1. O on C's site near the interface of SiO2 on the polar faces of 4H-SiC, 3.6 Å into the 4H-SiC from interface 2, the C face, (000-1), of 4H-SiC against SiO2, at a site bonded to 4 Si: HSE06 (remark: one site in one model; this method missed its lab check) effective correlation energy U (negative for negative-U behavior), charge state +1 -0.24 eV, effective correlation energy U (negative for negative-U behavior), charge state 0 2.05 eV